Q: What does Boltzmann equation in r2SCAN+rVV10 give for TlInSe2 (R-3m)?
A: The share of the lattice thermal conductivity that is tunnelling between modes at 300 K by the Boltzmann equation in r2SCAN is 15.34 %, the ratio of the best direction's lattice thermal conductivity to the worst's at 300 K by the Boltzmann equation in r2SCAN is 1.43, the lattice thermal conductivity in its worst direction at 300 K by the Boltzmann equation in r2SCAN is 0.81 W/(m K), the mean width of the phonons, as a share of their frequency, at 300 K by the Boltzmann equation in r2SCAN is 5.97 % and the mean lattice thermal conductivity at 300 K by the Boltzmann equation in r2SCAN is 1.04 W/(m K).